## W2Mo3S2Se8 [Cm]
HSE06+D3(BJ) results
remark: doubtful: the k-points may have missed a band edge, or a crossing of bands
calculated smallest direct gap: 2.030 eV

## titanium ruthenium oxide TiRuO3 [P2_1/m, monoclinic], (110) facet, 10.8 Å film
HSE06 results
calculated smallest direct gap: 1.902 eV

## calcium cadmium oxide Ca2CdO3, film, in (001) orientation,, about 10 Å thick ({110} on the underlying cubic axes), with Mg for the outermost Ca
HSE06 results
calculated smallest direct gap: 2.335 eV

## CaO2 (calcium peroxide) [Immm, orthorhombic], (001) facet, 6.8 Å film
HSEsol results
calculated smallest direct gap: 3.997 eV

## GaAl2PSb2 [Imm2], (100) surface, 8.4 Å film
PBEsol results
calculated smallest direct gap: 1.070 eV

## KAs2 [C2/m], (010) surface, 10.9 Å film
HSE06 results
calculated smallest direct gap: 0.654 eV

## intermetallic Ba2SnBi2(100) slab [Cmc2_1, orthorhombic], 9.4 Å film
LDA results
calculated smallest direct gap: 0.590 eV

## Sr2AuSb [Fm-3m], (110) surface, 5.5 Å film
HSE06 results
calculated smallest direct gap: 1.082 eV